Simulation summary

We ran DFT-PBE on BaSrHf2O6 (P4/mmm) (-1% uniaxial strain along [001]) and found that its mean electron effective mass is 0.46 m_e.

We ran DFT-PBE on Y4PbSrO8 (Amm2) and found that its mean electron effective mass is 0.83 m_e.

We ran DFT (LDA) on HgZn5Te6 (Cm) (-1% biaxial strain in the (100) plane) and found that its mean electron effective mass is 0.06 m_e.

We ran DFT (LDA) on Li2TeO3 (Cc) (-0.5% biaxial strain in the (100) plane) and found that its mean electron effective mass is 0.98 m_e.

We ran DFT-PBE on ordered ZnSe0.5Te0.5 (P3m1) ((10-10) plane strained biaxially by -2%) and found that its mean electron effective mass is 0.09 m_e.

We ran DFT (LDA) on ordered ZnS0.2Te0.8 (R3m) and found that its mean electron effective mass is 0.12 m_e.

We ran SCAN on TiAl2CaO6 (P4/mmm) and found that its mean electron effective mass is 0.95 m_e.

We ran DFT-PBEsol on ordered HgBr0.5I0.5 (I4mm) ((110) plane strained biaxially by +2%) and found that its mean electron effective mass is 0.28 m_e.

We ran PBEsol+D3 on CuNaH2O2 (C2) and found that its mean electron effective mass is 1.10 m_e.

When ordered BaZr0.5Ti0.5O3 (Fm-3m) (under biaxial strain of +1.5% in the (001) plane, other dimensions fixed) is calculated with SCAN, the mean electron effective mass is 0.69 m_e.

We ran DFT-PBE on ordered Na0.5Li0.5TaO3 (R3) (remark: doubtful) and found that its mean electron effective mass is 0.85 m_e.

When α-lithium aluminum oxide (at 6 gigapascals) is calculated with DFT-PBE, the mean electron effective mass is 0.53 m_e.